Computed values

With r²SCAN, we obtain for an O atom (bonded to 3 In; 3.30 Å from the defect) at interstitial H (charge +1; as a hydroxyl; nearest metals In at 2.4 Å, In at 2.6 Å, In at 2.7 Å, Ga at 2.8 Å and Ga at 2.8 Å) in amorphous mixed oxide of indium, gallium and zinc in the atomic proportions 4:1:1 (remark: such values missed their lab check; a learned potential made the glass; includes a lasting rearrangement of the glass; the sign means little, as η is near 1) a ¹⁷O quadrupolar coupling constant C_Q of 5.76 MHz and a quadrupole asymmetry parameter η of 1. Calculations on an O atom (bonded to 2 Ga and 1 Zn; 3.90 Å from the defect) at an O vacancy holding one H (charge -1; as H on metal; the missing O was bonded to 1 Ga and 2 Zn; nearest metals Zn at 1.3 Å, Zn at 2.0 Å, Ga at 2.7 Å, Ga at 3.2 Å and Ga at 3.4 Å) in amorphous Ga-Zn mixed oxide with a molar Ga-to-Zn ratio of 1:2 with r²SCAN (remark: such values missed their lab check; a learned potential made the glass; metals trap two of the electrons, and in HSE06 such forms are almost never as stable as charge +1) yield a ¹⁷O quadrupolar coupling constant C_Q of 5.11 MHz and a quadrupole asymmetry parameter η of 0.69.